NbRu₃ (space group P6₃/mmc), (0001) facet, slab thickness = 4.3 Å
functional: hybrid DFT (HSE06)
workfunction: 4.52 eV

BiTeSe₄ (space group P-1), atomically thin sheet, 3-layer
functional: r2SCAN+D3(BJ)
workfunction: 5.82 eV

NbMoS₄, atomically thin sheet, +4% in-plane biaxial strain
functional: r2SCAN+rVV10
workfunction: 6.26 eV

Ir₈In (space group I4/mmm), (110) facet, slab thickness = 11.6 Å
functional: DFT (r2SCAN)
workfunction: 5.47 eV

IrB₃ (space group P6₃/mmc), (11-20) facet, slab thickness = 5.8 Å
functional: r2SCAN+SOC
workfunction: 5.50 eV

Ta₃WMo₂ (space group Cmmm), (100) facet, slab thickness = 4.6 Å
functional: DFT-PBEsol
workfunction: 4.74 eV

Ca2PtPd (space group Fm-3m), (110) surface, 4.9 Å film
functional: r2SCAN+SOC
workfunction: 2.97 eV

La₃PtCu (space group C2/m), (010) facet, slab thickness = 8.1 Å
functional: DFT (r2SCAN)
workfunction: 2.88 eV